Computed values

We ran DFT (r2SCAN) on the (110) facet of Ti$_3$AlC$_4$ (Pm-3m) (outermost layer half a layer of Ti$_2$C$_2$, subsurface TiAlC$_2$) and found that its Δz of surface Ti (positive away from the slab center) is -0.16 Å and its Δz of surface C (positive away from the slab center) is -0.06 Å. When the (011) facet of Pd(SeO$_3$)$_2$ (P2$_1$/c) (outermost layer O, subsurface Se and O) is calculated with DFT (r2SCAN), the surface energy is 0.74 J/m^2. We ran DFT (r2SCAN) on the (2-1-12) facet of Zr$_6$CN (P-31c) (outermost layer half a layer of C, subsurface 2 Zr) and found that its mean of the two principal surface stresses (tension positive) is 1.1 N/m. We ran hybrid DFT (HSE06) on S on O's site next to interstitial Li in wurtzite ZnO (P63mc) and found that its E$_{bind}$ (energy released on pairing) for Fermi level in the middle of the gap is 0.14 eV, its E$_{bind}$ (energy released on pairing) for Fermi level at the conduction band minimum is 0.14 eV and its E$_{bind}$ (energy released on pairing) for neutral defects is 0.14 eV. When a substitutional chlorine impurity at the oxygen site in Pb$_4$O(BO$_3$)(PO$_4$) (P2$_1$/c) (4e (0.21, 0.72, 0.16)) is calculated with r2SCAN with HSE06 band edges (remark: further charges may be stable), the ZPL energy for hole capture by the -1 charge state is 2.40 eV, the Franck–Condon relaxation energy on hole trapping by the -1 charge state is 0.72 eV, the average phonon energy for hole capture in charge state -1 is 38 meV, the classical activation barrier to radiationless hole capture at a centre of charge -1 is 0.99 eV, the luminescence peak if a centre of charge -1 captures a hole radiatively is 1.69 eV and the 300 K emission peak width (FWHM) for capture of a VBM hole by the -1 charge state is 0.49 eV. When the (0001) facet of β-KBiSe$_2$ (outermost layer half a layer of K, subsurface Se, from the bulk band edges) is calculated with r2SCAN+rVV10, the electron affinity is 0.75 eV. When a selenium vacancy in ordered Cu$_3$Ta$_{0.5}$Nb$_{0.5}$Se$_4$ (F-43m) (16e (0.62, 0.62, 0.62)) is calculated with r2SCAN with HSE06 band edges, the ZPL of the conduction-band-to-defect transition (initial charge state +1) is 1.36 eV, the reorganization energy for electron capture by the q = +1 defect is 0.37 eV, the average phonon energy ⟨ħω⟩ for electron trapping at a defect of charge +1 is 9 meV, the lower bound on the Huang–Rhys factor S for electron capture in charge state +1 is 40.5, the classical electron capture barrier for charge state +1 is 0.66 eV and the emission peak energy for radiative electron capture in charge state +1 is 0.99 eV. We ran r2SCAN+rVV10 with HSE06 band edges on a substitutional iodine impurity at the selenium site in TeSe (P1) (Wyckoff 1a (0.5, 0.23, 0.68), at the chemical potential limit that most favors the defect) and found that its formation energy in the +1 charge state with the Fermi level at the valence band maximum is 1.03 eV and its formation energy in the -1 charge state with the Fermi level at the valence band maximum is 2.71 eV.